Crystal; System; Method; Remark; Result
a-InGaZnO₄ at a low density of 5.53 g/cm³; "In atom (bonded to 6 O; 3.91 Å from the defect) at interstitial H (charge -1; as a hydroxyl; nearest metals Zn at 2.4 Å, Ga at 2.5 Å, In at 2.5 Å, In at 2.8 Å and Ga at 3.2 Å)"; r²SCAN; "such values missed their lab check, which had only other elements; a learned potential made the glass; metals trap two of the electrons, and in HSE06 such forms are almost never as stable as charge +1; includes a lasting rearrangement of the glass"; "quadrupole coupling C_Q of ¹¹⁵In -205 MHz; field-gradient asymmetry η 0.83"
amorphous oxide of In and Zn in the atomic ratio 1:1; "In atom (bonded to 4 O and 1 H; to 5 O without the defect; 1.79 Å from the defect) at interstitial H (charge -1; as H on metal; nearest metals Zn at 1.7 Å, In at 1.8 Å, Zn at 2.7 Å, Zn at 2.8 Å and Zn at 2.8 Å)"; LAK on r2SCAN geometries; "such values missed their lab check, which had only other elements; a learned potential made the glass; usually not the lowest form at this charge"; quadrupole coupling C_Q of ¹¹⁵In 318 MHz